First-principles data

rhombohedral PtPd2Ge4(11-20) (R-3m), 5.9-Å-thick slab; GGA-PBEsol; work function Φ 4.70 eV